Simulation summary

Crystal  Space group  Functional  Result
Cs3AuSi4  Pmmn  DFT (r2SCAN)  rms vibrational amplitude of cesium along a single axis at T = 298 K 0.188 Å; rms vibrational amplitude of gold along a single axis at T = 298 K 0.131 Å; rms vibrational amplitude of silicon along a single axis at T = 298 K 0.143 Å
CdIn2SnAs4  I-42m  r²SCAN+rVV10  rms vibrational amplitude of cadmium along a single axis at T = 298 K 0.130 Å; rms vibrational amplitude of indium along a single axis at T = 298 K 0.114 Å; rms vibrational amplitude of tin along a single axis at T = 298 K 0.103 Å; rms vibrational amplitude of arsenic along a single axis at T = 298 K 0.105 Å
HoMn6Sn6  P6/mmm  DFT (r2SCAN)  rms vibrational amplitude of holmium along a single axis at T = 298 K 0.093 Å; rms vibrational amplitude of manganese along a single axis at T = 298 K 0.085 Å; rms vibrational amplitude of tin along a single axis at T = 298 K 0.087 Å
Ni3C  R-3c  DFT (r2SCAN)  rms vibrational amplitude of nickel along a single axis at T = 298 K 0.075 Å; rms vibrational amplitude of carbon along a single axis at T = 298 K 0.072 Å
β-HfNBr  -  r²SCAN+rVV10  rms vibrational amplitude of hafnium along a single axis at T = 298 K 0.065 Å; rms vibrational amplitude of nitrogen along a single axis at T = 298 K 0.073 Å; rms vibrational amplitude of bromine along a single axis at T = 298 K 0.087 Å
SD-Li2PO2N  -  DFT (r2SCAN)  rms vibrational amplitude of lithium along a single axis at T = 298 K 0.102 Å; rms vibrational amplitude of phosphorus along a single axis at T = 298 K 0.060 Å; rms vibrational amplitude of oxygen along a single axis at T = 298 K 0.081 Å; rms vibrational amplitude of nitrogen along a single axis at T = 298 K 0.075 Å
CaMgTe2  R-3m  r²SCAN+rVV10  rms vibrational amplitude of calcium along a single axis at T = 298 K 0.110 Å; rms vibrational amplitude of magnesium along a single axis at T = 298 K 0.127 Å; rms vibrational amplitude of tellurium along a single axis at T = 298 K 0.100 Å
NbFe6Ge6  P6/mmm  DFT (r2SCAN)  rms vibrational amplitude of niobium along a single axis at T = 298 K 0.068 Å; rms vibrational amplitude of iron along a single axis at T = 298 K 0.064 Å; rms vibrational amplitude of germanium along a single axis at T = 298 K 0.072 Å
NdBi2O4Br  P4/mmm  DFT (r2SCAN)  rms vibrational amplitude of neodymium along a single axis at T = 298 K 0.078 Å; rms vibrational amplitude of bismuth along a single axis at T = 298 K 0.079 Å; rms vibrational amplitude of oxygen along a single axis at T = 298 K 0.087 Å; rms vibrational amplitude of bromine along a single axis at T = 298 K 0.128 Å
ZnNiFeF6  P42nm  r²SCAN+U  rms vibrational amplitude of zinc along a single axis at T = 298 K 0.083 Å; rms vibrational amplitude of nickel along a single axis at T = 298 K 0.077 Å; rms vibrational amplitude of iron along a single axis at T = 298 K 0.081 Å; rms vibrational amplitude of fluorine along a single axis at T = 298 K 0.104 Å
Ca2In2S5  P-3m1  r²SCAN+rVV10  rms vibrational amplitude of calcium along a single axis at T = 298 K 0.105 Å; rms vibrational amplitude of indium along a single axis at T = 298 K 0.112 Å; rms vibrational amplitude of sulfur along a single axis at T = 298 K 0.109 Å
La2CuS4  P21/c  DFT (r2SCAN)  rms vibrational amplitude of lanthanum along a single axis at T = 298 K 0.095 Å; rms vibrational amplitude of copper along a single axis at T = 298 K 0.156 Å; rms vibrational amplitude of sulfur along a single axis at T = 298 K 0.108 Å
Ca6ZrS8  Fm-3m  DFT (r2SCAN)  rms vibrational amplitude of calcium along a single axis at T = 298 K 0.092 Å; rms vibrational amplitude of zirconium along a single axis at T = 298 K 0.084 Å; rms vibrational amplitude of sulfur along a single axis at T = 298 K 0.087 Å
NaInBr4  P212121  r²SCAN+rVV10  rms vibrational amplitude of sodium along a single axis at T = 298 K 0.228 Å; rms vibrational amplitude of indium along a single axis at T = 298 K 0.163 Å; rms vibrational amplitude of bromine along a single axis at T = 298 K 0.183 Å
Cu3TaTe3S  R3m  r²SCAN+rVV10  rms vibrational amplitude of copper along a single axis at T = 298 K 0.116 Å; rms vibrational amplitude of tantalum along a single axis at T = 298 K 0.082 Å; rms vibrational amplitude of tellurium along a single axis at T = 298 K 0.100 Å; rms vibrational amplitude of sulfur along a single axis at T = 298 K 0.101 Å
In2(N2H6)F8·2H2O  P-1  r²SCAN+rVV10  rms vibrational amplitude of nitrogen along a single axis at T = 298 K 0.119 Å; rms vibrational amplitude of hydrogen along a single axis at T = 298 K 0.172 Å; rms vibrational amplitude of indium along a single axis at T = 298 K 0.093 Å; rms vibrational amplitude of oxygen along a single axis at T = 298 K 0.126 Å; rms vibrational amplitude of fluorine along a single axis at T = 298 K 0.142 Å
SC16 GaAs  Pa-3  DFT (r2SCAN)  rms vibrational amplitude of gallium along a single axis at T = 298 K 0.093 Å; rms vibrational amplitude of arsenic along a single axis at T = 298 K 0.084 Å
CuAsTe  Pnma  DFT (r2SCAN)  rms vibrational amplitude of copper along a single axis at T = 298 K 0.119 Å; rms vibrational amplitude of arsenic along a single axis at T = 298 K 0.105 Å; rms vibrational amplitude of tellurium along a single axis at T = 298 K 0.103 Å
Zr3Al2  P42/mnm  DFT (r2SCAN)  rms vibrational amplitude of zirconium along a single axis at T = 298 K 0.082 Å; rms vibrational amplitude of aluminum along a single axis at T = 298 K 0.082 Å
Ag3Mg4F12  Im-3  DFT (r2SCAN)  rms vibrational amplitude of silver along a single axis at T = 298 K 0.107 Å; rms vibrational amplitude of magnesium along a single axis at T = 298 K 0.081 Å; rms vibrational amplitude of fluorine along a single axis at T = 298 K 0.111 Å
Na3Mg2P5O16  P2/c  DFT (r2SCAN)  rms vibrational amplitude of sodium along a single axis at T = 298 K 0.128 Å; rms vibrational amplitude of magnesium along a single axis at T = 298 K 0.084 Å; rms vibrational amplitude of phosphorus along a single axis at T = 298 K 0.078 Å; rms vibrational amplitude of oxygen along a single axis at T = 298 K 0.104 Å
AgMgCr4Se8  F-43m  DFT (r2SCAN)  rms vibrational amplitude of silver along a single axis at T = 298 K 0.117 Å; rms vibrational amplitude of magnesium along a single axis at T = 298 K 0.109 Å; rms vibrational amplitude of chromium along a single axis at T = 298 K 0.097 Å; rms vibrational amplitude of selenium along a single axis at T = 298 K 0.098 Å
GaSnON  Pca21  r²SCAN+rVV10  rms vibrational amplitude of gallium along a single axis at T = 298 K 0.074 Å; rms vibrational amplitude of tin along a single axis at T = 298 K 0.085 Å; rms vibrational amplitude of oxygen along a single axis at T = 298 K 0.094 Å; rms vibrational amplitude of nitrogen along a single axis at T = 298 K 0.077 Å
SrMg14FeO16  Pmmm  r²SCAN+U  rms vibrational amplitude of strontium along a single axis at T = 298 K 0.067 Å; rms vibrational amplitude of magnesium along a single axis at T = 298 K 0.071 Å; rms vibrational amplitude of iron along a single axis at T = 298 K 0.063 Å; rms vibrational amplitude of oxygen along a single axis at T = 298 K 0.076 Å
EuIrP  P213  DFT (r2SCAN)  rms vibrational amplitude of europium along a single axis at T = 298 K 0.091 Å; rms vibrational amplitude of iridium along a single axis at T = 298 K 0.079 Å; rms vibrational amplitude of phosphorus along a single axis at T = 298 K 0.086 Å
antiperovskite Sr3GeO  Pnma  r²SCAN+rVV10  rms vibrational amplitude of strontium along a single axis at T = 298 K 0.110 Å; rms vibrational amplitude of germanium along a single axis at T = 298 K 0.108 Å; rms vibrational amplitude of oxygen along a single axis at T = 298 K 0.091 Å
SrLaCuTe2Se  Cmcm  r²SCAN+rVV10  rms vibrational amplitude of strontium along a single axis at T = 298 K 0.122 Å; rms vibrational amplitude of lanthanum along a single axis at T = 298 K 0.096 Å; rms vibrational amplitude of copper along a single axis at T = 298 K 0.147 Å; rms vibrational amplitude of tellurium along a single axis at T = 298 K 0.102 Å; rms vibrational amplitude of selenium along a single axis at T = 298 K 0.096 Å
CaZnCoF6  P-31c  r²SCAN+U  rms vibrational amplitude of calcium along a single axis at T = 298 K 0.090 Å; rms vibrational amplitude of zinc along a single axis at T = 298 K 0.093 Å; rms vibrational amplitude of cobalt along a single axis at T = 298 K 0.091 Å; rms vibrational amplitude of fluorine along a single axis at T = 298 K 0.115 Å
ZrSe3  P21/m  r²SCAN+rVV10  rms vibrational amplitude of zirconium along a single axis at T = 298 K 0.085 Å; rms vibrational amplitude of selenium along a single axis at T = 298 K 0.103 Å
Ni(SCN)2  C2/m  r²SCAN+rVV10  rms vibrational amplitude of nickel along a single axis at T = 298 K 0.107 Å; rms vibrational amplitude of carbon along a single axis at T = 298 K 0.109 Å; rms vibrational amplitude of nitrogen along a single axis at T = 298 K 0.119 Å; rms vibrational amplitude of sulfur along a single axis at T = 298 K 0.110 Å
CaB2S4  Cccm  DFT (r2SCAN)  rms vibrational amplitude of calcium along a single axis at T = 298 K 0.104 Å; rms vibrational amplitude of boron along a single axis at T = 298 K 0.086 Å; rms vibrational amplitude of sulfur along a single axis at T = 298 K 0.086 Å
SrMg2O3  Immm  DFT (r2SCAN)  rms vibrational amplitude of strontium along a single axis at T = 298 K 0.081 Å; rms vibrational amplitude of magnesium along a single axis at T = 298 K 0.067 Å; rms vibrational amplitude of oxygen along a single axis at T = 298 K 0.077 Å